Computed values

formula & space group & system & theory & remark & result \\
\hline
GaN & - & complex of a boron-on-gallium substitution and a nitrogen self-interstitial, charge state +1, Cs symmetry & r2SCAN & - & N-N bond distance at the defect site 1.271 Å; average distance between the defect B atom and 4 neighboring N atoms 1.620 Å; total spin magnetic moment 2 μB \\
α-Al2O3 & R-3c & Os on Al's site, charge -2, spin 1/2, about C1 symmetry, nucleus: Al with 6 O at 1.74 to 2.05 Å, 3.53 Å from the atom with the most spin & PBEsol on HSE06 geometries & this charge is never the stable one & ²⁷Al quadrupolar coupling constant -9.88 MHz; Voronoi spin population of the atom 0.004 electrons \\
ZnF$_{2}$(110) with an extra ZnF$_{2}$ formula unit & - & ligand transfer F* + AlCl(CH3)2 → Cl* + AlF(CH3)2, which hands Cl to the added Zn atom (originally bonded to 5 F), 1.65 nm² surface cell & r²SCAN+rVV10 & - & Cl-Zn separation at the saddle point (bond formed in the reaction) 2.17 Å; Al-F separation at the saddle point (bond formed in the reaction) 1.77 Å; interatomic Al-Cl distance in the activated complex (bond cleaved by the reaction) 2.86 Å; interatomic F-Zn distance in the activated complex (bond cleaved by the reaction) 2.39 Å; lower bound on ν‡, the imaginary frequency at the saddle point 146 1/cm \\
AlBrI$_{3}$ adsorbed on the ZrAl$_{3}$(110) surface, D0₂₃ structure, Al-terminated & - & - & optB88-vdW//rev-vdW-DF2 & the same calculation in rev-vdW-DF2 missed its lab check; some starts fell apart, so it may be short-lived & formation energy referenced to solid Al and gas-phase HBr, HI and H$_{2}$ -6.39 eV \\
MoC & P-6m2 & Zn migration by the vacancy mechanism, on Mo's site, paired with a vacancy of Mo & optB86b-vdW on r²SCAN geometries & the same calculation in r2SCAN missed its lab check & activation energy of diffusion at a fixed vacancy concentration 2.32 eV \\
CoCp2 adsorbed on a free monolayer of WSe2 & - & molecularly adsorbed at 0.66 per nm² & r²SCAN+rVV10 & the gap nearly closes, so it's sensitive to the cell and method & E$_{def}$(surface) 0.00 eV; deformation energy of the adsorbate 0.01 eV; adsorbate-surface interaction energy E$_{int}$ at the adsorbed geometry -0.51 eV; nonlocal dispersion component of E$_{ads}$ -0.38 eV \\
H-terminated InN(0001) & - & reaction AlCH3(g) + H* → AlH(CH3)* (insertion in a surface bond) at a surface In atom, fractional H surface coverage 0.75, slab supercell with 1.30 nm² surface area per side & HSE06-D3(BJ)//r²SCAN+rVV10 & not checked against measurements; a carrier lies partly on the slab's underside; its electronic state is in doubt & activation energy from the adsorbed state 0.58 eV \\
zinc-blende GaP & F-43m & As on Ga's site, net spin 0 μB at charge 0 and 1 μB at charge -1 & HSE06 & such energies were too low in their lab check & vertical photoionization energy for electron emission from charge state -1 0.76 eV; vertical optical emission energy, defect to valence band, charge -1 before capture 1.50 eV \\
α-cristobalite SiO2(101) with 4.9 single silanols per nm² & - & gain peak (mostly the Si-O stretch of O bonded to Si and Zr) in the infrared difference spectrum (after less before, reacting groups only, field normal to the surface, 20 cm-1 line width) of the step O-SiMe3* + ZrCp(NMe2)3 → O-Zr(C5H5)(NMe2)2* + SiMe3(NMe2) (earlier: SiMe3(NMe2) binds at O-H and loses NMe2 as HNMe2), 1.6 nm² cell & r²SCAN+rVV10 & not checked against measurements; the product may have lower forms & ΔI$_{IR}$ gained per cell (equal-height single line) 380 km/mol \\
atomic F adsorbed on Si-terminated tetragonal WSi2(112) precovered with 16.9 Si per nm² & - & 1.24 nm² cell & rev-vdW-DF2 & the surface itself rearranges; the layer rearranges into a lower form than its reference; the layer has a lower arrangement that the search missed & minimum adsorbate–surface F–Si distance 1.63 Å \\
Al3Sc & Pm-3m & Ca on Al's site & r2SCAN & not checked against measurements & solution energy of Ca relative to bulk Ca and bulk Al 2.10 eV \\
Rh(acac)(CO)$_{2}$ on Rh(211) pre-covered with 11.2 H atoms per nm² & - & 1.78 nm² cell, acac: acetylacetonate & r²SCAN+rVV10//rev-vdW-DF2 & the same calculation in rev-vdW-DF2 missed its lab check on clean surfaces; the slab's lower magnetic state isn't used & surface binding energy of the adsorbate, E$_{b}$ (negative if bound) -3.75 eV \\
HfSiO4 & I41/amd & Si on Hf's site next to Ti on Hf's site, charge -1, spin 1/2, about Cs symmetry & DD-PBE0 on HSE06 geometries & - & integrated spin density summed over all Hf sites 0.00 electrons; integrated spin density summed over all O sites 0.07 electrons; integrated spin density summed over all Si sites 0.00 electrons; integrated spin density summed over all Ti sites 0.92 electrons \\
the reactant complex of the gas-phase abstraction W((CH3)3CN)2(N(CH3)2)2 + CH3 → W((CH3)3CN)2(CH3NCH2)(N(CH3)2) + CH4 & - & doublet & r²SCAN-D4//ωB97X-D3(BJ) & not checked against measurements & enthalpy minus the summed enthalpies of the isolated reactants, all at 298 K -8.3 kJ/mol \\
InP & - & antisite indium on the phosphorus sublattice, charge 0, spin 1, about C3v symmetry, nucleus: P with 4 In at 2.53 to 2.56 Å, 4.34 Å from the atom with the most spin, mean of 3 alike & PBEsol on HSE06 geometries & the isotropic part lacks core polarization; in a test radical the isotropic part was over 25% off the all-electron value & ³¹P isotropic hyperfine interaction a$_{iso}$ 11.6 MHz; anisotropic part of the ³¹P hyperfine tensor, (A∥ − a$_{iso}$)/2 5.53 MHz \\
amorphous-phase TiSi$_{2}$O$_{6}$ & - & reaction Ti-O + NH3 → Ti-NH2 + H-O of one molecule with one Ti-O bond, at one 2.18 Å bond picked for a low product, with the attacked Ti bonded to 6 O, and the leaving O to 3 Ti at angles of 92° and 98° to the bond, with the molecule beside it, before it reacts & r²SCAN+rVV10 & a learned potential made the glass; other bonds change too & d(Ti–O) between the attacked and leaving atoms 3.30 Å; Ti–N distance (attacked atom to the molecule's N) 3.38 Å; distance between the attacking molecule's nitrogen and the transferring hydrogen 1.02 Å; O(leaving)–H(transferred) distance 2.86 Å \\
a shorted capacitor of polar (Pca21) Hf0.5Zr0.5O2 (001) between Ti-ended TiN(111) electrodes & - & 8 cation planes thick, ordered alloy, rock-salt TiN strained to fit the film, single domain, polarization counted from cubic fluorite, with Ge in place of all the outermost cations at its top interface, polarized away from the top interface & RPBE on r²SCAN+rVV10 geometries & the same calculation in HSE06 missed its lab check; an interface reacted; the film became distorted at an interface & electron barrier height for polarization directed away from the interface 2.15 eV; electron Schottky barrier height with polarization pointing toward the interface 0.41 eV; p-type Schottky barrier with polarisation pointing away from the interface 2.03 eV; φ$_{Bp}$ at the interface where P points from the film into the electrode 3.78 eV \\
MoSi$_{2}$ & I4/mmm & silicon-on-molybdenum-site plus molybdenum monovacancy pair & RPBE & the same calculation in r2SCAN missed its lab check on diffusion in compounds; a lower path may exist; may not be converged with the cell's size & E$_{a}$ for diffusion in the a–b plane, formation energy included, stoichiometric material at 300 °C 9.40 eV; c-axis diffusion activation energy Q, E$_{f}$ + E$_{m}$, stoichiometric composition at 300 °C 11.40 eV \\
a-In-W-Zn-O (In:W:Zn = 3:1:2) containing an H_i defect & - & Fermi energy at E$_{C}$, chemical potential set by ½H$_{2}$ & HSE06 (relaxed in HSE06) & a learned potential made the glass; not checked against measurements; single trapped electrons weren't searched, and may be lower in hybrids & standard deviation of the defect formation energy across sites (q = +1) 0.20 eV; standard deviation of the defect formation energy across sites (q = -1) 0.48 eV; σ(E$_{form}$) over sites (q = -1, hydride only at q = -1) 0.39 eV \\
polar orthorhombic HfO$_{2}$ & Pca2$_{1}$ & complex of a carbon-on-oxygen substitution and a silicon-on-hafnium substitution, charge -1, spin 1/2, on the O site with 4 Hf at a mean 2.18 Å, about C1 symmetry, nucleus: Hf with 6 O at 2.04 to 2.35 Å and 1 C at 2.33 Å, 2.33 Å from the atom with the most spin & HSE06 & this charge is never the stable one; the electron may be partly the host's own; the isotropic part lacks core polarization & smallest-magnitude principal value of the ¹⁷⁷Hf hyperfine tensor 65.4 MHz; intermediate-magnitude principal value of the ¹⁷⁷Hf hyperfine tensor 66.3 MHz; principal component of A(¹⁷⁷Hf) with the largest absolute value 96.5 MHz \\
gaseous GeCl3(OiPr) & - & name: trichloro(isopropoxy)germane & binary-encounter-Bethe (BEB) theory on G0W0 levels//ωB97X-D3(BJ) & not checked against measurements & total EI cross section (100 eV) 22.1 Å²; total EI cross section (200 eV) 17.3 Å²; total EI cross section (500 eV) 10.1 Å²; total EI cross section (1000 eV) 6.07 Å² \\
In$_{2}$O$_{3}$ with an amorphous structure & - & O atom (bonded to 4 In; 3.96 Å from the defect) at interstitial H (charge -1; as a hydroxyl; nearest metals In at 2.6 Å, In at 2.7 Å, In at 2.8 Å, In at 2.8 Å and In at 2.9 Å) & LAK on r²SCAN geometries & such values missed their lab check; a learned potential made the glass; metals trap two of the electrons, and in HSE06 such forms are almost never as stable as charge +1; includes a lasting rearrangement of the glass; the sign means little, as η is near 1 & C_Q(¹⁷O) 1.47 MHz \\
reaction H2* + Cl* → HCl* + H* on Al-terminated Al3Ti(110) precovered with 11.4 Cl per nm² & - & surface cell area 1.4 nm² & harmonic transition-state theory on r²SCAN+rVV10//rev-vdW-DF2 & the same calculation in rev-vdW-DF2 missed its lab check on clean surfaces' barriers; the surface itself rearranges; the layer rearranges into a lower form than its reference; an adsorbed state may be short-lived; the layer has a lower arrangement that the search missed; the barrier may be far too high, as the path may not begin at the reactant's lowest pose; the layer rearranges into a higher form than its reference, and a lower one may exist; may include a further rebuilding of the surface; a lower path, on which other bonds change too, may exist; a lower path may have been missed & log10 of the reverse rate coefficient in s⁻¹ per surface site at 300 °C, for unit coverages of the reacting species -8.5 \\
amorphous phase of InGaZnO$_{4}$ (3 K/ps quench) & - & Ga atom (bonded to 5 O; 2.48 Å from the defect) at interstitial H (charge +1; as a hydroxyl; nearest metals Ga at 2.5 Å, In at 2.7 Å, Ga at 2.9 Å, In at 3.1 Å and Zn at 3.1 Å) & r2SCAN & not checked against measurements; a learned potential made the glass; without the cell's charged background, about 0.2 eV higher per unit of positive charge; with the core hole its sign may differ & ΔE$_{B}$(Ga 1s, initial state) with respect to the pristine-film Ga average 0.46 eV; initial-state Ga 1s core-level shift (CLS) from the same atom's binding energy in the pristine structure 0.38 eV \\
4H-SiC & - & gold interstitial defect, 4H polytype, charge -1, on the Si site with 4 C at 1.88 to 1.89 Å, atom: Si with 3 C at 1.86 to 1.98 Å, 1 Au at 2.27 Å and 5 Si at 2.34 to 2.48 Å, part of the defect & r2SCAN & - & ground-state Bader charge of Si 1.69 e \\
RuO4 adsorbed on Si(100)-(2×1), with one F on each dimer atom & - & coverage 0.85 per nm², intact & ωB97M-V//r²SCAN+rVV10 & not checked against measurements; at best metastable, as a reacted form is lower in r2SCAN+rVV10 & adsorption energy, negative when adsorption is favourable -0.53 eV \\
Cu diffusion along the Σ5 (001) twist grain boundary in fcc Ir & - & - & RPBE & the same calculation in r2SCAN missed its lab check & segregation energy, E$_{seg}$, with respect to the most stable bulk site in Ir (negative for attraction) -0.25 eV \\
indium gallium oxide (amorphous, 2 In per 1 Ga) & - & O atom (neighbours In at 2.10 Å (which has 5 O), In at 2.12 Å (6 O), In at 2.13 Å (5 O), In at 2.56 Å (6 O); 2.59 Å from the defect) at interstitial H (charge -1; as H on metal; nearest metals Ga at 1.5 Å, In at 2.5 Å, Ga at 2.6 Å, Ga at 3.1 Å and In at 3.4 Å) & HSE06 on r²SCAN geometries & such values missed their lab check; a learned potential made the glass; usually not the lowest form at this charge; includes a lasting rearrangement of the glass & C_Q(¹⁷O) 3.79 MHz; EFG asymmetry parameter η 0.12 \\
elementary step H$_{2}$* → 2H* on Ru(10-15) with a H precoverage of 14.8 × 10¹⁴ atoms/cm² & - & surface cell area 1.35 nm² & harmonic transition-state theory on optB88-vdW//rev-vdW-DF2 & the same calculation in rev-vdW-DF2 missed its lab check on clean surfaces' barriers; an adsorbed state may be short-lived; it may split as it lands; the layer has a lower arrangement that the search missed & log10 k$_{fwd}$ (s⁻¹) at 200 °C 12.8; log10 k$_{fwd}$ (s⁻¹) at 300 °C 12.9; log10 k$_{fwd}$ (s⁻¹) at 400 °C 12.9 \\
Bi_4 on ML 1T-PtSe$_{2}$ & - & adsorbed without reacting with the surface & HSE06+D3(BJ)//r²SCAN+rVV10 & the same calculation in r2SCAN+rVV10 missed its lab check & energy of the non-flat (heaped or upright) geometry referenced to the flat-lying geometry -1.22 eV \\
ordered AlSb$_{0.75}$As$_{0.25}$ & P-43m & ruthenium interstitial defect, alloy with an ordered atomic arrangement & DD-RSH-CAM & a lower state may be missing; spin-orbit coupling matters here, and is left out; less sure for a partly filled d or f shell; a charge may not be stable; this method missed its lab check & (2+/1+) charge transition level above the VBM 0.19 eV; (2+/1+) charge transition level below the CBM 1.28 eV \\
O interstitial near the SiO$_{2}$/Si(001) interface (model 2) & - & 0.0 Å into the Si from interface 1, bonded to 2 Si at charge 0 & r2SCAN & one site in one model; shallow levels aren't counted; the defect moves or rebonds away from this site & most stable charge state over the full Si bandgap 0.00 e \\